Relaxed structures from a DFT study of one Cl2 molecule in amorphous GeS2

They can include metastable forms, forms that only their symmetry keeps from distorting, and reference structures, such as a clean host or a free molecule. Many lattices were held, and may come from another functional. Learned potentials proposed many of the starting structures, and made any amorphous part.

A cell of the film with one added Cl2 (2 Cl, 34 Ge and 68 S atoms), relaxed in r2SCAN+rVV10:
104
Lattice="13.929 0.1517 0.3745 0.147 13.489 0.2666 0.3714 0.2651 14.7419" pbc="T T T"
S 8.351 0.528 0.311
Ge 8.538 6.232 0.529
Ge 6.359 1.281 0.704
S 12.082 2.124 0.927
S 1.242 10.793 0.917
S 3.097 2.758 0.981
S 10.05 7.62 1.418
S 4.634 5.768 1.759
Ge 2.601 6.693 1.789
S 13.116 8.298 2.089
S 8.194 4.952 2.338
S 1.07 0.718 2.637
Ge 0.813 9.393 2.583
S 1.23 5.163 2.663
S 11.813 12.673 2.714
Ge 12.805 1.078 2.765
S 5.97 1.848 2.833
S 11.808 4.932 2.892
Ge 9.94 6.126 3.068
S 2.721 8.402 3.213
S 7.225 8.876 3.262
Ge 13.309 6.483 3.354
S 10.66 9.799 4.019
S 8.195 12.476 4.149
S 4.922 11.713 4.191
S 6.046 7.571 4.318
Ge 6.227 13.524 4.341
S 0.313 10.583 4.429
S 3.116 3.041 4.454
Ge 6.915 10.7 4.51
Ge 12.136 11.385 4.489
Ge 1.397 1.647 4.64
S 12.011 1.838 4.733
S 9.555 6.727 5.175
Ge 11.217 8.183 5.436
S 13.502 3.032 5.468
S 13.214 7.202 5.467
S 5.863 1.063 6.064
S 5.5 4.704 6.137
S 2.19 13.349 6.082
S 11.43 12.436 6.354
Ge 3.438 3.896 6.481
Ge 6.363 8.078 6.508
S 7.386 10.036 6.597
S 2.016 5.589 6.811
Ge 3.858 0.57 6.908
S 4.281 8.623 7.129
S 10.987 8.751 7.557
S 9.614 3.714 7.799
Ge 11.597 10.846 7.875
S 7.537 6.819 7.97
S 3.226 2.371 8.1
Ge 3.242 6.956 8.117
Ge 6.131 5.111 8.232
S 4.561 12.171 8.198
S 13.872 10.99 8.484
S 8.395 0.297 9.049
S 12.027 0.764 9.216
S 1.664 8.054 9.237
Ge 8.498 2.484 9.308
S 12.729 4.244 9.37
S 6.453 3.31 9.52
S 4.438 5.738 9.524
Ge 13.837 12.885 9.45
Cl 12.88 6.845 9.554
Ge 10.524 4.446 9.703
S 10.382 10.992 9.705
Ge 3.254 11.823 9.954
S 1.605 13.405 10.223
S 9.753 6.428 10.314
Cl 12.636 8.716 10.398
Ge 10.383 13.094 10.425
S 1.666 4.628 10.471
Ge 2.698 9.493 10.559
S 4.665 8.673 11.049
S 9.781 2.874 11.096
Ge 13.494 4.398 11.52
S 4.548 12.376 11.707
S 7.531 10.127 11.762
S 3.757 2.167 12.058
S 13.069 2.322 12.231
Ge 2.721 4.115 12.345
S 1.416 9.994 12.345
Ge 5.381 10.375 12.279
Ge 10.601 6.567 12.39
S 10.595 13.057 12.569
S 12.771 6.112 12.755
S 4.311 5.543 12.926
S 10.52 8.716 12.977
Ge 8.302 12.872 13.459
S 9.59 5.096 13.702
Ge 8.467 9.365 13.662
S 1.122 4.262 13.909
S 1.498 0.467 14.102
Ge 3.525 1.445 14.153
Ge 14.117 2.404 14.195
Ge 2.611 9.658 14.215
S 6.763 3.532 14.391
S 4.805 10.102 14.414
S 2.174 7.512 14.529
S 7.208 7.694 14.479
Ge 4.842 4.518 14.85
S 8.744 11.066 14.986
S 5.31 13.551 14.973

A cell of the film with one added Cl2 (2 Cl, 34 Ge and 68 S atoms), relaxed in r2SCAN+rVV10:
104
Lattice="13.929 0.1517 0.3745 0.147 13.489 0.2666 0.3714 0.2651 14.7419" pbc="T T T"
S 8.257 0.376 0.387
Ge 8.77 6.24 0.412
S 4.835 13.315 0.4
Ge 6.328 1.278 0.779
S 1.523 10.948 0.894
S 12.003 2.364 1.111
S 3.127 2.878 1.107
S 10.029 7.807 1.403
S 4.76 5.865 1.776
Ge 2.737 6.811 1.845
S 13.222 8.548 1.947
S 8.373 4.978 2.224
Ge 0.921 9.585 2.532
S 0.98 0.891 2.716
S 1.304 5.355 2.731
S 11.716 12.908 2.816
Ge 12.718 1.288 2.917
S 6.038 1.877 2.915
S 11.951 5.164 2.854
Ge 10.023 6.258 2.998
S 2.791 8.55 3.245
Ge 13.41 6.761 3.252
S 7.135 8.846 3.367
S 10.681 9.983 3.953
S 4.844 11.762 4.178
S 0.383 10.837 4.325
S 8.138 12.412 4.253
S 6.025 7.479 4.434
Ge 6.203 13.529 4.396
S 3.119 3.036 4.519
Ge 12.163 11.54 4.494
Ge 6.785 10.685 4.583
Ge 1.351 1.718 4.744
S 11.968 2.042 4.907
S 9.636 6.833 5.099
S 13.363 7.643 5.291
Ge 11.252 8.356 5.342
S 13.518 3.162 5.644
S 5.82 1.018 6.136
S 2.11 13.368 6.12
S 5.5 4.67 6.218
S 11.613 12.559 6.444
Ge 3.449 3.838 6.559
Ge 6.24 8.054 6.62
S 7.18 10.05 6.695
Ge 3.802 0.517 6.943
S 1.963 5.475 6.861
S 4.116 8.543 7.203
Cl 11.791 5.953 7.424
S 10.747 8.918 7.418
S 9.608 3.588 7.946
Ge 11.525 10.898 7.904
S 7.486 6.83 8.05
S 3.225 2.305 8.171
Ge 3.115 6.852 8.199
S 4.446 12.058 8.152
Ge 6.111 5.093 8.314
Cl 13.121 6.96 8.531
S 13.71 10.761 8.768
S 8.424 13.732 9.448
S 11.951 0.613 9.451
Ge 8.437 2.431 9.457
S 12.736 3.883 9.529
S 1.548 7.847 9.477
S 6.401 3.304 9.618
S 4.389 5.689 9.583
S 10.226 10.911 9.682
Ge 13.72 12.701 9.667
Ge 10.59 4.296 9.83
Ge 3.194 11.751 9.947
S 9.941 6.372 10.307
S 1.547 13.321 10.271
S 1.733 4.434 10.5
Ge 10.24 12.961 10.534
Ge 2.645 9.431 10.613
S 4.648 8.63 11.016
S 9.66 2.839 11.261
Ge 13.54 4.428 11.519
S 7.569 10.094 11.585
S 4.528 12.329 11.665
S 3.742 2.153 12.234
S 13.098 6.502 12.216
Ge 5.438 10.348 12.185
Ge 10.879 6.661 12.311
S 1.465 10.013 12.425
S 12.912 2.531 12.506
Ge 2.724 4.118 12.451
S 10.457 12.897 12.673
S 10.672 8.821 12.815
S 4.353 5.536 12.958
Ge 8.554 9.311 13.455
Ge 8.169 12.794 13.501
S 10.256 5.143 13.813
S 1.141 4.426 14.012
S 7.454 7.443 14.06
Ge 2.779 9.716 14.228
S 1.375 0.633 14.278
Ge 3.452 1.511 14.335
S 4.993 10.081 14.345
Ge 14.052 2.614 14.4
S 6.814 3.532 14.458
S 2.316 7.59 14.577
Ge 4.905 4.567 14.908
S 8.597 10.903 14.93

A cell of the film (34 Ge and 68 S atoms), relaxed in r2SCAN+rVV10:
102
Lattice="13.929 0.1517 0.3745 0.147 13.489 0.2666 0.3714 0.2651 14.7419" pbc="T T T"
S 8.285 0.456 0.311
Ge 8.761 6.303 0.507
Ge 6.328 1.292 0.704
S 1.335 10.833 0.92
S 12.048 2.137 0.996
S 3.123 2.823 0.997
S 10.047 7.815 1.543
S 4.713 5.818 1.713
Ge 2.672 6.708 1.792
S 13.166 8.386 2.166
S 8.321 5.018 2.293
S 1.09 0.737 2.631
Ge 0.923 9.439 2.6
S 1.3 5.199 2.699
Ge 12.819 1.053 2.794
S 6.001 1.861 2.846
S 11.857 12.614 2.812
S 11.861 5.031 2.875
Ge 10.002 6.231 3.119
S 2.826 8.427 3.198
Ge 13.388 6.54 3.379
S 7.198 8.841 3.353
S 4.877 11.735 4.125
S 8.165 12.433 4.192
S 10.72 9.806 4.274
Ge 6.209 13.52 4.337
S 6.028 7.515 4.403
S 3.137 2.999 4.485
S 0.457 10.589 4.47
Ge 6.834 10.693 4.542
Ge 12.269 11.361 4.601
Ge 1.403 1.624 4.657
S 12.031 1.797 4.775
S 9.624 6.735 5.26
S 13.515 3.015 5.486
S 13.324 7.18 5.515
Ge 11.327 8.136 5.597
S 5.836 0.997 6.088
S 2.15 13.318 6.108
S 5.476 4.7 6.179
Ge 3.43 3.849 6.519
S 11.73 12.403 6.524
Ge 6.218 8.108 6.584
S 7.209 10.079 6.665
S 1.94 5.492 6.817
Ge 3.824 0.519 6.931
S 4.089 8.594 7.133
S 11.286 8.602 7.774
S 9.575 3.872 7.854
S 7.434 6.903 8.045
Ge 11.609 10.776 8.034
S 3.237 2.324 8.135
Ge 3.08 6.908 8.135
Ge 6.074 5.158 8.275
S 4.495 12.131 8.255
S 8.331 0.438 9.047
S 13.684 10.82 9.105
S 11.946 0.755 9.324
S 12.717 4.452 9.322
S 1.459 7.93 9.312
Ge 8.494 2.622 9.365
S 4.343 5.742 9.529
S 6.429 3.4 9.595
S 10.078 11.002 9.588
Ge 10.557 4.584 9.738
Ge 13.712 12.855 9.754
Ge 3.141 11.794 9.984
S 1.576 13.462 10.286
S 1.709 4.544 10.439
S 9.834 6.588 10.369
Ge 10.245 13.079 10.418
Ge 2.547 9.44 10.561
S 4.556 8.65 10.971
S 9.767 3.021 11.139
Ge 13.504 4.598 11.413
S 7.474 10.072 11.648
S 4.433 12.306 11.753
S 3.759 2.206 12.103
Ge 5.333 10.312 12.227
S 12.88 2.631 12.32
S 13.059 6.611 12.271
Ge 2.702 4.148 12.375
Ge 10.837 6.773 12.362
S 1.355 9.969 12.395
S 10.482 13.041 12.557
S 4.318 5.569 12.914
S 10.639 8.912 12.932
Ge 8.191 12.862 13.433
Ge 8.508 9.374 13.529
S 10.194 5.229 13.834
S 1.115 4.375 13.945
S 1.41 0.58 14.08
Ge 3.472 1.493 14.184
Ge 14.051 2.553 14.226
S 7.418 7.539 14.228
Ge 2.631 9.645 14.222
S 6.812 3.548 14.391
S 4.848 9.992 14.373
S 2.155 7.515 14.568
Ge 4.888 4.547 14.828
S 8.598 11.026 14.93
S 5.238 13.578 15.011

A cell of the film with one added Cl2 (2 Cl, 34 Ge and 68 S atoms), relaxed in r2SCAN+rVV10:
104
Lattice="14.9965 0.2922 0.1177 0.3114 13.8391 -0.1146 0.1406 -0.1104 13.7035" pbc="T T T"
S 11.958 0.324 0.22
S 3.313 3.685 0.443
Ge 11.653 5.234 0.363
S 12.569 10.396 0.491
Ge 1.737 1.668 0.552
S 1.552 9.988 0.639
S 6.204 5.576 0.77
S 8.551 1.894 0.909
S 9.622 5.484 1.189
S 3.215 13.871 1.152
Ge 12.378 12.38 1.414
Ge 14.931 4.834 1.551
Ge 10.384 0.887 1.697
S 15.044 2.633 1.923
Ge 4.83 4.355 2.023
S 4.995 8.912 2.061
Ge 9.301 3.55 2.212
S 12.934 5.481 2.2
Ge 6.025 6.999 2.52
S 14.335 12.62 2.49
S 10.494 12.718 2.558
S 1.417 5.567 2.746
S 6.083 12.267 2.723
S 5.162 2.282 2.757
S 14.235 8.821 2.913
S 8.403 9.309 2.852
S 11.066 2.511 3.072
Ge 6.375 10.153 3.298
S 7.918 7.476 3.647
S 4.613 5.743 3.737
S 7.99 4.32 3.825
Ge 14.268 10.867 3.866
Ge 0.29 7.011 4.034
Ge 6.678 2.623 4.363
S 7.854 0.751 4.552
Ge 6.582 13.053 4.764
S 1.053 11.092 4.934
S 12.335 11.117 4.915
S 12.029 7.333 5.204
S 1.972 7.61 5.354
S 13.724 6.271 5.479
S 6.065 10.028 5.522
S 4.687 13.674 5.764
S 7.55 11.4 5.91
S 1.326 1.329 6.198
Ge 12.355 9.329 6.232
S 5.867 3.346 6.309
Ge 1.065 9.382 6.345
S 9.443 3.053 6.547
S 12.844 2.494 6.608
S 10.378 9.859 7.124
S 2.714 4.529 7.232
Ge 7.521 2.625 7.622
S 9.354 6.34 7.616
S 14.148 9.276 7.59
Ge 14.552 1.518 7.702
S 2.639 10.211 7.658
Ge 11.032 2.249 7.873
Ge 2.225 2.446 7.919
Ge 5.107 0.05 7.993
S 14.397 13.216 8.004
S 7.294 0.482 8.168
Cl 13.816 5.752 8.297
S 10.475 0.19 8.438
Ge 9.823 8.3 8.595
S 4.653 7.208 8.854
S 5.349 11.979 9.034
S 3.928 1.579 9.094
Ge 3.015 5.692 9.109
Ge 2.99 8.664 9.229
S 0.458 2.35 9.268
Ge 9.218 5.03 9.412
S 1.365 7.165 9.435
Ge 12.653 13.456 9.432
S 7.367 3.797 9.513
S 7.882 8.886 9.479
S 11.121 3.776 9.581
S 11.573 8.054 9.92
S 12.415 11.446 10.236
Cl 13.872 5.504 10.309
Ge 14.822 11.225 10.299
S 8.689 12.313 10.745
S 12.919 1.351 10.77
S 3.22 4.195 10.763
S 3.123 10.024 10.99
Ge 6.44 12.475 10.99
Ge 8.253 10.185 11.266
S 9.023 5.843 11.483
Ge 10.883 2.233 11.594
Ge 10.507 7.495 11.764
S 14.882 8.948 11.912
S 1.816 1.344 12.129
S 6.232 10.514 12.107
S 5.403 0.389 12.154
S 15.06 12.537 12.31
Ge 2.056 8.755 12.466
Ge 3.524 13.24 12.464
Ge 2.555 5.125 12.686
S 9.53 9.214 12.796
S 12.466 3.397 12.939
S 3.516 7.102 12.914
S 0.366 4.997 12.969
S 12.187 7.103 13.137
Ge 14.767 10.684 13.403

A cell of the film with one added Cl2 (2 Cl, 34 Ge and 68 S atoms), relaxed in r2SCAN+rVV10:
104
Lattice="14.9965 0.2922 0.1177 0.3114 13.8391 -0.1146 0.1406 -0.1104 13.7035" pbc="T T T"
Ge 11.648 5.338 0.344
S 12.151 0.495 0.401
S 3.34 3.666 0.394
Ge 1.745 1.676 0.492
S 12.552 10.556 0.622
S 1.547 10.062 0.683
S 6.184 5.625 0.793
S 8.732 2.001 1.034
S 2.913 0.05 1.231
S 9.644 5.647 1.226
Cl 7.71 12.471 1.234
Ge 14.95 4.872 1.439
Ge 12.537 12.546 1.587
Ge 10.598 1.094 1.885
S 15.059 2.674 1.859
Ge 4.826 4.334 1.993
S 12.999 5.612 2.121
S 4.778 8.861 2.192
Ge 9.38 3.721 2.29
S 1.47 5.617 2.592
Ge 5.927 6.99 2.571
S 14.551 12.628 2.56
S 5.251 2.267 2.678
S 8.204 9.385 2.78
S 14.274 8.829 2.915
S 5.685 12.241 2.869
S 10.842 13.027 2.941
S 11.192 2.806 3.189
Ge 6.179 10.121 3.375
S 7.827 7.555 3.649
S 4.576 5.652 3.759
S 7.997 4.381 3.895
Ge 14.358 10.855 3.893
Ge 0.346 6.981 3.976
Ge 6.7 2.64 4.335
S 7.785 0.7 4.496
Ge 6.47 13.086 4.828
S 12.412 11.086 4.933
S 1.103 11.04 5.022
S 12.124 7.222 5.179
S 2.028 7.576 5.314
S 13.871 6.259 5.502
S 5.975 10.028 5.608
S 4.579 13.732 5.791
S 7.468 11.406 5.907
Ge 12.383 9.239 6.171
S 1.296 1.302 6.304
S 5.863 3.33 6.288
Ge 1.057 9.28 6.362
S 9.431 2.943 6.541
S 12.831 2.462 6.631
S 10.364 9.742 6.996
S 2.748 4.524 7.231
S 9.319 6.191 7.513
Ge 7.497 2.577 7.612
S 14.132 9.177 7.588
S 2.548 10.13 7.743
Ge 14.517 1.555 7.802
Ge 11.027 2.223 7.905
Ge 5.004 0.064 8.017
Ge 2.189 2.488 7.973
S 7.21 0.437 8.124
S 14.414 13.247 8.148
Ge 9.836 8.158 8.443
S 10.466 0.181 8.502
S 4.585 7.217 8.889
S 5.164 11.961 8.971
Ge 3.012 5.652 9.128
S 3.873 1.596 9.159
S 0.379 2.551 9.284
Ge 2.874 8.595 9.311
Ge 9.228 4.976 9.382
S 7.898 8.689 9.359
S 7.405 3.706 9.529
S 1.286 7.023 9.521
Ge 12.624 13.448 9.53
S 11.169 3.787 9.579
S 11.619 7.839 9.729
Ge 14.766 11.179 10.336
S 12.36 11.423 10.29
S 8.584 12.18 10.275
S 3.349 4.197 10.785
Ge 6.404 12.379 10.845
S 12.889 1.34 10.868
S 3.058 9.984 11.036
Ge 8.268 10.116 11.041
S 9.035 5.823 11.44
Ge 10.855 2.272 11.636
Ge 10.54 7.471 11.62
S 14.838 8.941 12.026
S 6.277 10.416 11.958
S 5.452 0.29 12.076
S 1.853 1.315 12.073
S 15.053 12.54 12.298
Ge 3.545 13.202 12.437
S 9.683 9.295 12.544
Ge 2.013 8.754 12.558
Ge 2.57 5.125 12.662
S 0.382 4.917 12.826
S 12.42 3.443 12.981
S 3.478 7.107 13.001
S 12.221 7.135 13.006
Ge 14.74 10.731 13.461
Cl 9.411 12.515 13.551

A cell of the film with one added Cl2 (2 Cl, 34 Ge and 68 S atoms), relaxed in r2SCAN+rVV10:
104
Lattice="14.9965 0.2922 0.1177 0.3114 13.8391 -0.1146 0.1406 -0.1104 13.7035" pbc="T T T"
S 11.932 0.374 0.213
S 3.327 3.695 0.41
Ge 11.644 5.3 0.355
Ge 1.745 1.701 0.501
S 12.537 10.453 0.488
S 1.557 10.067 0.662
S 6.193 5.591 0.808
S 8.545 1.98 0.909
S 9.628 5.574 1.215
Ge 14.953 4.94 1.347
S 2.871 0.099 1.358
Ge 12.356 12.437 1.412
Ge 10.372 0.954 1.695
S 14.985 2.736 1.725
Ge 4.787 4.383 2.033
S 12.991 5.564 2.127
S 4.937 8.928 2.086
Ge 9.305 3.626 2.217
S 1.438 5.91 2.325
S 14.296 12.696 2.504
Ge 5.981 7.021 2.552
S 10.471 12.787 2.559
S 6.037 12.302 2.735
S 5.136 2.308 2.813
S 8.347 9.339 2.841
S 14.166 8.92 2.871
S 11.074 2.581 3.059
Ge 6.322 10.184 3.303
S 7.878 7.515 3.664
S 4.563 5.758 3.753
S 7.992 4.357 3.851
Ge 0.294 7.071 3.873
Ge 14.215 10.932 3.862
Cl 2.497 2.961 4.085
Ge 6.699 2.65 4.394
S 7.855 0.764 4.524
Cl 0.694 3.616 4.737
Ge 6.572 13.078 4.773
S 12.275 11.135 4.912
S 0.978 11.124 4.972
S 12.069 7.273 5.126
S 1.971 7.65 5.223
S 13.838 6.346 5.436
S 6.025 10.059 5.527
S 4.691 13.711 5.792
S 7.528 11.411 5.908
Ge 12.311 9.286 6.147
Ge 0.995 9.341 6.293
S 5.943 3.346 6.367
S 9.539 2.989 6.546
S 1.464 0.937 6.612
S 12.98 2.371 6.697
S 10.33 9.788 7.046
S 2.805 4.429 7.266
S 14.081 9.214 7.534
Ge 7.613 2.555 7.623
S 9.307 6.273 7.571
S 2.494 10.152 7.695
Ge 11.126 2.252 7.919
Ge 5.12 0.043 8.027
Ge 14.608 1.446 7.964
S 7.323 0.413 8.143
Ge 2.297 2.393 8.089
S 14.385 13.155 8.275
S 10.468 0.237 8.533
Ge 9.823 8.232 8.524
S 4.563 7.237 8.813
S 5.308 11.962 9.038
Ge 3.035 5.635 9.11
S 4.065 1.61 9.209
Ge 2.834 8.59 9.246
S 0.464 2.524 9.373
Ge 9.289 5.001 9.397
S 7.894 8.821 9.431
S 1.28 6.986 9.472
S 7.53 3.654 9.559
S 11.273 3.867 9.555
Ge 12.57 13.434 9.601
S 11.6 7.936 9.817
Ge 14.691 11.149 10.294
S 12.273 11.414 10.343
S 8.654 12.267 10.717
S 3.427 4.219 10.793
S 12.893 1.353 10.87
S 3.026 9.989 10.968
Ge 6.411 12.402 10.999
Ge 8.246 10.133 11.208
S 9.044 5.832 11.455
Ge 10.869 2.356 11.574
Ge 10.532 7.483 11.695
S 14.878 8.855 12.038
S 6.212 10.401 12.041
S 1.922 1.239 12.097
S 15.037 12.499 12.246
S 5.435 0.274 12.263
Ge 2.045 8.755 12.534
Ge 2.588 5.147 12.637
Ge 3.558 13.151 12.601
S 0.396 4.918 12.721
S 9.59 9.22 12.711
S 3.529 7.124 12.943
S 12.433 3.427 12.978
S 12.224 7.111 13.047
Ge 14.753 10.682 13.41

A cell of the film with one added Cl2 (2 Cl, 34 Ge and 68 S atoms), relaxed in r2SCAN+rVV10:
104
Lattice="14.9965 0.2922 0.1177 0.3114 13.8391 -0.1146 0.1406 -0.1104 13.7035" pbc="T T T"
S 12.068 0.343 0.263
Ge 11.605 5.27 0.337
Ge 1.562 1.617 0.596
S 3.123 3.708 0.596
S 1.548 9.986 0.64
S 12.576 10.415 0.559
S 6.072 5.703 0.834
S 8.637 1.792 1.003
S 9.532 5.462 1.072
S 3.019 13.83 1.243
Ge 12.492 12.412 1.474
Ge 14.835 4.864 1.552
Ge 10.543 0.931 1.771
S 14.878 2.655 1.935
Ge 4.789 4.337 2.025
Ge 9.323 3.561 2.187
S 12.855 5.573 2.191
S 4.729 8.889 2.312
S 14.491 12.625 2.466
S 5.222 2.241 2.638
S 1.376 5.567 2.71
Ge 5.847 7 2.656
S 10.671 12.799 2.693
S 8.202 9.299 2.808
S 5.938 12.258 2.787
S 14.294 8.857 2.929
S 11.152 2.643 3.064
Ge 6.215 10.151 3.389
S 7.789 7.486 3.687
S 7.986 4.303 3.786
S 4.542 5.605 3.831
Ge 14.395 10.898 3.869
Ge 0.301 7.008 4.042
Ge 6.691 2.582 4.284
S 7.851 0.707 4.52
Ge 6.554 13.05 4.792
S 1.182 11.087 4.944
S 12.481 11.22 4.929
S 12.094 7.418 5.192
S 2.023 7.587 5.331
S 13.778 6.363 5.561
S 6.033 10.051 5.624
S 4.687 13.701 5.817
S 7.55 11.409 5.924
S 5.899 3.304 6.235
Ge 12.433 9.41 6.205
S 1.381 1.289 6.255
Ge 1.132 9.356 6.33
S 9.535 3.007 6.428
S 12.91 2.458 6.54
S 10.475 9.97 7.104
S 2.813 4.502 7.247
Ge 7.603 2.624 7.506
S 9.515 6.399 7.469
S 14.208 9.308 7.581
Ge 14.581 1.54 7.721
S 2.691 10.144 7.679
Ge 11.101 2.269 7.815
Ge 5.127 0.081 8.035
Ge 2.249 2.451 7.955
S 14.453 13.243 8.076
S 7.315 0.523 8.2
S 10.516 0.233 8.437
Ge 9.957 8.337 8.492
S 4.613 7.161 9.007
S 5.338 11.974 9.013
Ge 2.976 5.654 9.139
S 3.899 1.552 9.172
S 0.418 2.506 9.236
S 7.502 3.909 9.307
Ge 9.369 5.092 9.262
Ge 2.913 8.603 9.264
S 1.273 7.079 9.384
S 7.999 8.888 9.361
S 11.273 3.841 9.487
Ge 12.671 13.481 9.458
S 11.709 8.007 9.819
S 12.392 11.46 10.224
Ge 14.79 11.199 10.297
S 12.932 1.357 10.819
S 3 4.136 10.8
S 8.595 12.328 10.807
S 3.047 9.99 10.997
Ge 6.339 12.345 11.032
Ge 8.281 10.153 11.186
S 9.092 5.883 11.336
Ge 10.89 2.316 11.535
Ge 10.584 7.509 11.652
Cl 5.5 3.665 11.758
S 14.851 8.917 11.936
S 6.212 10.285 11.967
S 1.729 1.301 12.176
S 5.259 0.15 12.327
S 15.025 12.511 12.304
Ge 2.02 8.718 12.492
Cl 7.237 3.017 12.642
Ge 3.342 13.121 12.568
S 9.651 9.254 12.672
Ge 2.461 5.105 12.775
S 3.478 7.061 12.899
S 12.436 3.404 12.961
S 0.273 4.982 12.955
S 12.219 7.096 13.066
Ge 14.752 10.665 13.413

A cell of the film with one added Cl2 (2 Cl, 34 Ge and 68 S atoms), relaxed in r2SCAN+rVV10:
104
Lattice="14.6854 0.0583 -0.0755 0.0581 14.6414 -0.42 -0.0757 -0.42 13.9816" pbc="T T T"
Ge 13.585 11.792 -0.189
S 0.35 10.113 0.084
Cl 11.826 7.082 0.195
S 9.804 14.12 0.425
S 8.033 6.079 0.467
S 7.551 11.158 0.493
Ge 7.579 13.363 0.512
S 14.574 13.599 0.642
S 11.726 11.006 0.836
Ge 7.448 3.979 0.914
S 3.03 8.933 1.096
Ge 1.548 7.26 1.177
S 9.328 3.051 1.772
Ge 10.892 12.681 1.948
S 2.37 5.379 2.065
Cl 11.318 6.135 2.06
S 3.222 12.218 2.055
S 5.633 3.86 2.198
Ge 8.963 1.006 2.504
Ge 7.791 7.023 2.481
S 5.663 7.637 2.461
Ge 1.131 12.877 2.48
S 6.939 0.088 2.594
S 14.646 7.705 2.606
S 9.222 8.725 2.639
Ge 8.043 10.604 2.613
Ge 2.483 10.236 2.831
S 12.216 14.063 3.024
S 0.446 10.979 3.441
S 9.474 12.057 3.521
Ge 0.777 5.765 3.585
S 13.989 4.174 3.76
S 6.258 11.022 3.844
S 0.891 0.208 3.957
S 8.366 5.599 4.106
S 4.647 14.24 4.07
Ge 6.514 4.366 4.168
Ge 5.429 8.979 4.227
Ge 10.508 0.621 4.405
S 3.284 9.326 4.71
S 7.225 2.46 5.123
S 11.528 2.432 5.169
Ge 2.657 0.38 5.287
S 4.885 5.308 5.372
Ge 5.304 1.404 5.617
S 3.361 2.509 5.559
S 1.384 5.925 5.729
Ge 14.321 4.606 5.922
S 6.546 8.532 6.078
S 11.866 11.569 6.135
S 14.01 8.525 6.281
S 9.711 -0.121 6.355
S 10.277 8.243 6.376
S 12.455 5.42 6.824
Ge 6.154 6.446 6.794
Ge 12.221 9.411 6.807
S 2.238 14.15 6.856
S 0.193 2.672 7.042
Ge 11.317 1.274 7.099
S 4.848 11.682 7.339
S 8.136 5.587 7.358
S 13.2 0.129 7.506
S 5.907 0.629 7.605
S 8.678 11.063 7.7
Ge 4.317 13.849 7.657
Ge 12.537 12.78 7.834
S 3.143 10.958 8.22
Ge 9.595 9.105 8.278
S 14.562 11.984 8.484
S 10.52 2.584 8.687
Ge 11.897 4.358 8.715
S 5.31 6.595 8.858
Ge 0.608 3.357 9.116
S 11.648 9.549 9.136
S 2.145 4.992 9.226
Ge 7.491 6.317 9.352
Ge 9.209 12.321 9.419
S 11.07 13.52 9.365
S 7.477 13.725 9.56
S 10.73 5.93 9.71
Ge 12.673 7.295 9.739
S 8.326 8.308 9.928
S 4.121 14.02 9.889
S 5.061 2.894 10.027
S 1.494 1.572 10.123
S 13.537 4.099 10.209
Ge 3.572 11.886 10.23
S 0.528 9.029 10.442
Ge 0.1 11.23 10.657
Ge 3.306 4.003 10.855
S 8.005 4.962 11.039
S 5.355 10.748 10.991
Ge 6.898 12.329 11.191
S 8.903 11.349 11.437
Ge 6.1 4.02 11.626
S 12.952 11.878 11.712
S 1.892 12.091 11.693
S 1.904 2.583 11.874
S 12.327 7.98 12.085
S 4.402 5.335 12.289
Ge 14.485 8.328 12.357
S 6.3 13.71 12.857
S 0.91 6.409 13.029
S 6.795 2.458 13.075

A cell of the film with one added Cl2 (2 Cl, 34 Ge and 68 S atoms), relaxed in r2SCAN+rVV10:
104
Lattice="14.6854 0.0583 -0.0755 0.0581 14.6414 -0.42 -0.0757 -0.42 13.9816" pbc="T T T"
Ge 13.596 11.756 -0.193
Cl 3.11 1.618 -0.043
S 0.353 10.069 0.044
S 9.816 14.103 0.438
S 7.582 11.14 0.505
Ge 7.585 13.351 0.532
S 8.133 6.064 0.554
S 14.578 13.573 0.633
S 11.733 10.982 0.841
Ge 7.459 3.972 0.948
Ge 1.587 7.231 1.099
S 3.049 8.922 1.111
Cl 3.707 0.794 1.737
S 9.32 3.024 1.815
S 2.382 5.351 2.015
Ge 10.902 12.655 1.955
S 3.206 12.188 2.074
S 5.63 3.893 2.208
Ge 8.991 0.967 2.535
Ge 7.751 7.012 2.544
S 5.631 7.619 2.481
S 14.608 7.649 2.459
Ge 1.113 12.849 2.482
Ge 8.044 10.604 2.633
S 6.98 0.04 2.654
S 9.191 8.705 2.71
Ge 2.46 10.211 2.841
S 12.236 14.025 3.035
S 0.413 10.94 3.419
Ge 0.759 5.746 3.494
S 9.496 12.031 3.542
S 13.949 4.175 3.673
S 6.243 11.013 3.844
S 0.813 0.14 4.027
S 4.606 14.223 4.045
Ge 6.496 4.351 4.195
S 8.344 5.594 4.166
Ge 5.404 8.974 4.246
Ge 10.543 0.596 4.422
S 3.261 9.311 4.73
S 7.199 2.432 5.125
S 11.547 2.421 5.16
Ge 2.615 0.358 5.291
S 4.877 5.29 5.414
S 3.333 2.487 5.548
Ge 5.273 1.383 5.609
S 1.333 5.949 5.639
Ge 14.276 4.623 5.836
S 6.54 8.527 6.082
S 13.99 8.585 6.237
S 11.856 11.625 6.156
S 9.723 -0.111 6.373
S 10.268 8.301 6.394
S 12.414 5.431 6.732
Ge 6.155 6.445 6.82
Ge 12.219 9.467 6.82
S 2.226 14.142 6.872
S 0.186 2.694 6.951
Ge 11.32 1.299 7.111
S 8.149 5.614 7.382
S 4.827 11.674 7.377
S 13.202 0.171 7.546
S 5.893 0.597 7.587
S 8.661 11.105 7.73
Ge 4.298 13.839 7.685
Ge 12.53 12.821 7.862
Ge 9.605 9.157 8.303
S 3.124 10.953 8.266
S 14.561 12.043 8.508
S 10.519 2.637 8.669
Ge 11.896 4.414 8.66
S 5.325 6.612 8.887
Ge 0.629 3.39 9.013
S 2.211 4.989 9.122
S 11.656 9.612 9.143
Ge 7.514 6.352 9.376
Ge 9.199 12.364 9.445
S 11.06 13.563 9.394
S 7.464 13.767 9.598
S 10.736 5.967 9.671
Ge 12.704 7.344 9.737
S 8.333 8.346 9.95
S 4.096 14.034 9.912
S 1.478 1.597 10.05
S 5.081 2.871 10.059
S 13.576 4.155 10.113
Ge 3.554 11.898 10.269
S 0.552 9.051 10.397
Ge 0.096 11.235 10.663
Ge 3.325 4.027 10.8
S 5.349 10.773 11.02
S 8.013 4.985 11.062
Ge 6.887 12.359 11.219
S 8.894 11.381 11.459
Ge 6.109 4.037 11.647
S 12.938 11.849 11.719
S 1.87 12.113 11.721
S 1.819 2.662 11.784
S 12.398 7.764 12.069
S 4.392 5.346 12.268
Ge 14.488 8.296 12.293
S 1.05 6.43 12.933
S 6.285 13.717 12.905
S 6.81 2.476 13.096
